DFT results

r²SCAN ΔSCF on r²SCAN+rVV10 geometries run on bare Mo(110) slab, surface Mo atom (bonded to 10 Mo, and to Cl of the adsorbate; level with the adsorbate-free surface's top heavy atom; one of 5 alike) beside the adsorbed product of the step TiCl4 → TiCl3* + Cl*, adsorbate coverage of 0.89 per nm² (remark: its lab check passed, but had no case like this; the product may have lower forms) finished: molybdenum 3d5/2 electron binding energy below the Fermi level after calibration against a single experimental peak = 227.74 eV, XPS chemical shift of Mo 3d5/2 from the substrate component = -0.15 eV, initial-state contribution to the Mo 3d5/2 core-level shift relative to the substrate peak = -0.01 eV, Mo 3d5/2 final-state shift vs. the substrate line = -0.14 eV